DFT results

Ga2Li2La3 (#12); r2SCAN; near-Fermi-level density of states (DOS, window half-width ≈ 0.2 eV): 0.813 states/eV per atom
GaTi3C2 MAX phase; r2SCAN-L; near-Fermi-level density of states (DOS, window half-width ≈ 0.4 eV): 0.301 states/eV per atom
ordered PdSe0.875S0.125 (#1); BEEF-vdW; theoretical band gap E_g: 0.00 eV
InAgSnCu (#25); PBEsol; extinction coefficient at 589 nm: 5.150; extinction coefficient at 193 nm: 1.809